KBeAs (P-6m2) by PBEsol (remark: without LO-TO splitting) → highest phonon wavenumber at q = 0 (without LO–TO splitting) 547 cm-1
Al1 Cr1 Ni1 Ti1 (F-43m, cubic), +2.4% uniaxial strain along [001] by AM05+SOC → average DOS within approximately ±0.2 eV of the Fermi level 1.820 states/eV per atom, largest atomic spin magnetic moment 1.756 μ_B, maximum on-site orbital magnetic moment (absolute value) 0.018 μ_B